Computed values

crystal & symmetry & case & method & remark & result \\
\hline
gaseous CrCl4 & - & name: chromium tetrachloride & binary-encounter-Bethe (BEB) theory on Hartree-Fock orbitals with an ωB97M-V threshold & not checked against measurements; its ionization threshold is unsure & total electron impact ionisation cross-section at 12 eV 0.125 Å²; total electron impact ionisation cross-section at 15 eV 1.12 Å²; total electron impact ionisation cross-section at 20 eV 4.65 Å²; total electron impact ionisation cross-section at 30 eV 9.38 Å² \\
In-Ga-Zn oxide (amorphous, 3:1:1 metal atomic ratio) & - & O atom (bonded to 2 In and 1 Ga; 3.66 Å from the defect) at an O vacancy (charge +2; the missing O was bonded to 2 In and 1 Ga; nearest metals Ga at 2.1 Å, In at 2.2 Å, In at 2.3 Å, In at 3.1 Å and Zn at 3.4 Å) & HSE06 on r2SCAN geometries & such values missed their lab check; a learned potential made the glass & ¹⁷O QCC (C_Q) 6.49 MHz \\
indium substituting for silicon near the interface of amorphous SiO$_2$ on amorphous InGaZnO$_4$, model 2 & - & 5.7 Å from interface 1 in a-SiO$_2$, coordinated by 4 O & HSE06 & one site in one model; this method missed its lab check & isotropic 17O hyperfine splitting constant of the atom bearing the most spin density, in the 0 charge state -44.4 MHz \\
Si$_2$CN$_4$ & Aea2, #41 & Ru at an interstitial site ($\mathrm{Ru_{i}}$) & DD-RSH-CAM & a lower state may be missing; this method missed its lab check on levels & free-to-bound emission linewidth at 300 K (hole capture in charge state 0) 0.87 eV \\
S at the Σ5 (310)[001] symmetric tilt grain boundary in bcc W & - & 1.26 solute atoms per nm² & RPBE & the same calculation in r2SCAN missed its lab check & segregation energy at the most stable site, relative to the most stable site in bulk W (negative = bound) -2.58 eV \\
beta-Si$_3$N$_4$ & P6$_3$/m, #176 & Nb substituting for Si ($\mathrm{Nb_{Si}}$), charge 0, spin 1/2, about Cs symmetry, nucleus: Nb with 5 N at 1.94 to 2.76 Å, part of the defect and with the most spin & r2SCAN on HSE06 geometries & not checked against measurements & ⁹³Nb quadrupole coupling constant e²Qq/h -61.2 MHz \\
clean Si(100)-p(2×2) with buckled dimers & - & Ti atom (in C6H18N3Ti; bonded to 3 N, and to Si of the surface) of the adsorbed product of the step Ti(NMe2)4 → Ti(NMe2)3* + NMe2*, adsorbate coverage of 0.85 per nm² & r2SCAN+rVV10 & the product may have lower forms & d$_{min}$(Ti–N) 1.88 Å; Ti-N bond length (max) 2.16 Å; length of the Ti-Si bond to the substrate 2.57 Å; z − z(top heavy atom of the adsorbate-free surface) 1.5 Å \\
free-standing (101)-oriented anatase TiO$_2$ film (I41/amd, 6 cation layers thick) & - & 2×1 supercell, non-passivated, 1 Al_Ti and 1 F_O in each 39 Å² cell, dopants placed in the outermost cation layer & one-shot HSE06 on r2SCAN+rVV10 orbitals and geometries & the same calculation in r2SCAN+rVV10 missed its lab check & solute segregation energy E$_{segr}$ from the film's mid-thickness (negative for favourable segregation) -0.235 eV per Al \\
sinoite (Si$_2$N$_2$O) & - & P substituting for Si complexed with Al substituting for Si ($\mathrm{P_{Si}}$–$\mathrm{Al_{Si}}$), q = -1, S = 1/2, approximately C1 symmetry & PBEsol on HSE06 geometries & this charge is never the stable one & combined contribution of all aluminum atoms to the net spin magnetisation 0.00 electrons; combined contribution of all nitrogen atoms to the net spin magnetisation 0.31 electrons; combined contribution of all oxygen atoms to the net spin magnetisation 0.21 electrons; combined contribution of all phosphorus atoms to the net spin magnetisation 0.41 electrons; combined contribution of all silicon atoms to the net spin magnetisation 0.06 electrons \\
the gas-phase protolysis HfI4 + PH3 → Hf(PH2)I3 + HI & - & - & PW6B95-D3(BJ)//ωB97X-D3(BJ) & the same calculation in ωB97M-V missed its lab check on transition metals' reaction enthalpies & ΔH of reaction at 298 K 131.4 kJ mol⁻¹ \\
3C-SiC & - & Co substituting for Si ($\mathrm{Co_{Si}}$), M$_{tot}$ = 4 μ_B at q = -1, M$_{tot}$ = 3 μ_B at q = -2 & HSE06 & the spin is unsure; such values missed their lab check & free-to-bound emission linewidth at 0 K (hole capture in charge state -2) 0.36 eV \\
alpha-cristobalite SiO$_2$ (101) surface carrying 4.9 × 10¹⁴ single silanols/cm² & - & gain peak (mostly the antisymmetric O-C stretch of CH bonded to two O) in the infrared difference spectrum (after less before, reacting groups only, field normal to the surface, 20 cm-1 line width) of the step O-HfCl3* + HCOOH → O-HfCl2(O2CH)* + HCl (earlier: HfCl4 binds at O-H and loses Cl as HCl), simulation cell of 1.6 nm² & r2SCAN+rVV10 & such values missed their lab check in r2SCAN+rVV10; the product may have lower forms & harm. freq. 1586 cm^-1 \\
2H-MoS2 (P63/mmc) with Br on 2.08% of the S sites (7.7×10²⁰ cm⁻³) & - & bulk layered crystal, periodic array of neutral dopants, at the undoped r2SCAN+rVV10 lattice, site symmetry 3m, no spin-orbit coupling & HSE06 on r2SCAN+rVV10 geometries & not checked against measurements; another form is close in energy, and other methods may prefer it; its carriers are neither clearly free nor bound & K electron valley energy relative to the conduction band bottom in the undoped host 0.001 eV; Δ energy of the K conduction valley above the CBM, doped vs. undoped 0.063 eV \\
adsorbate-free Al(111) & - & N atom (in H3N2; bonded to 2 H and N, and to Al of the surface) of the adsorbed product of the step N2H4 → NHNH2* + H* (N2H4 dissociates at a bond to H), adsorbate coverage of 0.91 per nm² & PBEsol ΔSCF on r2SCAN+rVV10 geometries & not checked against measurements; the product may have lower forms & N 1s binding energy shift with respect to N bound to 2 H and another N in gaseous N$_2$H$_4$ (adsorbate-free surface's work function added) -0.87 eV \\
gas-phase dissociation Sn(hmds)(OH) → Sn(OH) + hmds & - & hmds: bis(trimethylsilyl)amido & ωB97M-V//ωB97X-D3(BJ) & not checked against measurements & dissociation energy at 0 K 3.52 eV \\
amorphous Al$_2$O$_3$ with a surface OH density of 7.2 nm⁻² & - & band of the Al-O stretch of OH bonded to Al and Hf (one mode per cell) at the reacting site after the step O-H* + HfCl4 → O-HfCl3* + HCl, simulation cell of 1.1 nm² & PBEsol & not checked against measurements; one small patch, and a learned potential made the glass; other bonds also changed, which the equation doesn't show; the product may have lower forms & infrared intensity per cell for polarization perpendicular to the surface 11 km/mol \\
gas-phase ligand exchange GeH4 + Al(N(CH3)2)3 → GeH3N(CH3)2 + AlH(N(CH3)2)2 & - & - & ωB97M-V//ωB97X-D3(BJ) & - & Eckart κ(T) for the highest transition state at T = 100 °C 1; Eckart κ(T) for the highest transition state at T = 200 °C 1; Eckart κ(T) for the highest transition state at T = 300 °C 1; Eckart κ(T) for the highest transition state at T = 400 °C 1 \\
InAl3As4 & P-43m & interstitial K, an ordered alloy, with the pure elements as reservoirs & rev-vdW-DF2 with HSE06 band edges & a lower state may be missing; not checked against measurements & formation energy with the Fermi level at midgap 2.21 eV; most stable charge state with the Fermi level at midgap 1 e \\
bare (110) face of rutile TiO$_2$ & - & reaction SiH3(NiPr2) → SiH3* + NiPr2* (dissociative adsorption), surface supercell of 1.15 nm² & r2SCAN+rVV10 & sensitive to the slab's thickness & zero-point vibrational contribution to the activation energy out of the adsorbed precursor state -0.03 eV; zero-point correction to E$_{TS}$, with the separated reactants as the zero of energy -0.02 eV; change in zero-point energy on adsorption, before reaction 0.02 eV; ZPE(product) − ZPE(separated reactants) -0.01 eV \\
macedonite (PbTiO$_3$) & - & Sr substituting for Pb ($\mathrm{Sr_{Pb}}$) & HSE06 & - & d$_{NN}$(Sr–O) at q = 0 2.57 Å; displacement of Sr from the lattice site in charge state 0 0.13 Å \\
amorphous ZrF$_4$ & - & reaction ZrH* + F* + H2(g) → ZrH2* + HF(g) at a top Zr atom (originally bonded to 6 F), cell area 1.39 nm² & RPBE//r2SCAN+rVV10 & not checked against measurements; one site of one small amorphous model & ΔE$_{uptake}$ of the ligand 2.36 eV \\
beta-Ga$_2$O$_3$ & - & Be substituting for Ga ($\mathrm{Be_{Ga}}$), charge +1, spin 1, on the Ga site with 4 O at a mean 1.84 Å, about C1 symmetry, nucleus: Ga with 6 O at 1.91 to 2.13 Å, 4.25 Å from the atom with the most spin & r2SCAN on HSE06 geometries & a lower, rearranged state exists; the isotropic part lacks core polarization; in a test radical the isotropic part was over 25% off the all-electron value & isotropic hyperfine parameter a(⁶⁹Ga) -16.5 MHz; Ga-69 dipolar hyperfine constant A$_{dip}$ (A∥ = A$_{iso}$ + 2A_dip) -0.29 MHz \\
elementary step Al(CH$_3$)$_3$* → Al(CH$_3$)$_2$* + CH$_3$* on the Al/Ni termination of NiAl(110) in the presence of 22.4 preadsorbed Ni atoms/nm² & - & A = 0.94 nm² & r2SCAN+rVV10//rev-vdW-DF2 & this method puts whole depositions too far uphill; the surface itself rearranges; may include the slab's own magnetism; the program warned about an electronic state; the layer rearranges into a higher form than its reference, and a lower one may exist; an adsorbed state may be short-lived; the layer rearranges into a lower form than its reference & reaction energy with each species adsorbed separately -0.22 eV \\
2×1-reconstructed Ge(001), otherwise Cl-terminated & - & reaction SiH3Cl(g) → SiH3* + Cl* (dissociative adsorption) at the two atoms of one dimer (bare Ge and bare Ge), surface supercell of 2.56 nm² & transition-state theory on r2SCAN+rVV10 & this method missed its lab check on barriers & common logarithm of the barrier-crossing frequency per free site, in s⁻¹, from the gas at 1 Torr and 300 °C 2.2; common logarithm of the barrier-crossing frequency per free site, in s⁻¹, from the gas at 1 Torr and 400 °C 2.2; common logarithm of the barrier-crossing frequency per free site, in s⁻¹, from the gas at 1 Torr and 500 °C 2.1; log10 of the rate constant in s⁻¹ from the adsorbed state at 300 °C 7.0; log10 of the rate constant in s⁻¹ from the adsorbed state at 400 °C 7.7; log10 of the rate constant in s⁻¹ from the adsorbed state at 500 °C 8.3 \\